Calculated properties

## Lu adatom on the Al/Lu-terminated L1_2-Al3Lu(100) surface, non-reconstructed surface, lowest-γ termination
RPBE results
remark: not checked against measurements
effective formation energy (against the bulk, stoichiometric crystal at 300 °C): 2.53 eV